Task: estimate the r2SCAN+rVV10 result for TaNbCSe$_{2}$ (P3m1).
Answer: formation energy from the elements -0.92 eV per atom

Q: What does r2SCAN give for a random alloy of In0.5Rh1.5O3 (R-3c)?
A: The formation energy from the elements is -1.08 eV per atom.

Q: What does r2SCAN give for beta-magnesium molybdate (C2/m)?
A: The formation energy from the elements is -2.49 eV per atom.
Experiment gives it a formation enthalpy of -1401.2 kJ/mol (298 K).

Task: estimate the r2SCAN result for a random alloy of Sc$_{2}$Ge$_{0.5}$Si$_{1.5}$O$_{7}$ (C2/m).
Answer: formation energy from the elements -3.27 eV per atom

Task: estimate the r2SCAN result for a random alloy of Mg$_{1.476}$Mn$_{0.524}$Si (Fm$\bar{3}$m).
Answer: formation energy from the elements -0.14 eV per atom

Task: estimate the r2SCAN+rVV10 result for AuPS$_{2}$ (Pm).
Answer: formation energy from the elements -0.14 eV per atom

Task: estimate the r2SCAN result for a random alloy of GaN$_{0.927}$As$_{0.073}$ (F$\bar{4}$3m).
Answer: formation energy from the elements -0.54 eV per atom

Task: estimate the r2SCAN+rVV10 result for a random alloy of In$_{0.233}$La$_{0.767}$Te (Fm$\bar{3}$m).
Answer: formation energy from the elements -1.54 eV per atom

Q: What does r2SCAN+rVV10 give for a random alloy of WS$_{1.744}$O$_{0.256}$ (R3m)?
A: The formation energy from the elements is -1.04 eV per atom.

Task: estimate the r2SCAN result for a random alloy of Zr$_{2}$Si$_{0.5}$Rh$_{0.5}$ (I4/mcm).
Answer: formation energy from the elements -0.68 eV per atom

Task: estimate the r2SCAN result for chalcopyrite ZnSnN2 (I-42d).
Answer: formation energy from the elements -0.08 eV per atom

Q: What does r2SCAN+U+rVV10 give for MnI$_{2}$F (P$\bar{1}$)?
A: The formation energy from the elements is -1.29 eV per atom.

Task: estimate the r2SCAN result for YRu$_{2}$P$_{2}$ (I4/mmm).
Answer: formation energy from the elements -1.13 eV per atom

Q: What does r2SCAN give for a random alloy of Ag$_{3}$Sn$_{0.75}$Sb$_{0.25}$ (Pmmn)?
A: The formation energy from the elements is 0.02 eV per atom.

Q: What does r2SCAN give for a random alloy of Al$_{0.633}$Sc$_{0.367}$N (P6$_{3}$mc)?
A: The formation energy from the elements is -1.67 eV per atom.

Q: What does r2SCAN give for a random alloy of Nb$_{0.25}$Mn$_{0.75}$Rh (Pm$\bar{3}$m)?
A: The formation energy from the elements is -0.48 eV per atom.

Q: What does r2SCAN give for a random alloy of Fe$_{0.25}$Mo$_{0.75}$ (Im$\bar{3}$m)?
A: The formation energy from the elements is 0.12 eV per atom.

Task: estimate the r2SCAN result for V3Te (Pm-3n).
Answer: formation energy from the elements -0.19 eV per atom

Task: estimate the r2SCAN+U+rVV10 result for MgV8O20 (Pm).
Answer: formation energy from the elements -2.34 eV per atom

Task: estimate the r2SCAN result for ordered Sn$_{0.5}$Ge$_{0.5}$O$_{2}$ (Cmmm).
Answer: formation energy from the elements -1.79 eV per atom

Q: What does r2SCAN give for wolframite-type ScTaO4 (P2/c)?
A: The formation energy from the elements is -3.48 eV per atom.

Task: estimate the r2SCAN result for Sc$_{4}$C$_{3}$ (I$\bar{4}$3d).
Answer: formation energy from the elements -0.64 eV per atom

Q: What does r2SCAN give for CaRu$_{2}$As$_{2}$ (I4/mmm)?
A: The formation energy from the elements is -0.74 eV per atom.

Q: What does r2SCAN give for a chemically disordered alloy of CuB0.25Fe0.75S2 (I-42d)?
A: The formation energy from the elements is -0.50 eV per atom.